Simulation summary

Formula; Space group; Method; θD from the mean sound velocity [K]
Sn4Ge3Si5; Cm; SevenNet-l3i5 (machine-learned potential); 248.7